When an In atom (neighbours O at 2.08, 2.12, 2.21, 2.24, 2.28 and 2.31 Å; nearest metal In at 3.17 Å; 5.89 Å from the defect) at an O vacancy holding one H (charge 0; as H on metal; the missing O was bonded to 1 In, 1 Ga and 2 Zn; nearest metals Ga at 1.8 Å, Zn at 2.1 Å, In at 2.4 Å, Zn at 2.6 Å and Ga at 2.6 Å) in a-InGaZnO4 cooled at a rate of 270 × 10¹² K/s is calculated with HSE06 on r²SCAN geometries (remark: not checked against measurements; a learned potential made the glass; this method's Ga and In couplings were 30 to 70% too small in two measured radicals; the isotropic part lacks core polarization; this form is never the stable one in HSE06), the isotropic part of the ¹¹⁵In hyperfine tensor is 45.4 MHz, the A_min(¹¹⁵In) (hyperfine principal value of smallest magnitude) is 43.7 MHz, the ¹¹⁵In hyperfine interaction along the principal axis of second-strongest coupling is 44.0 MHz and the principal hyperfine parameter Aii of ¹¹⁵In (largest in magnitude) is 48.4 MHz.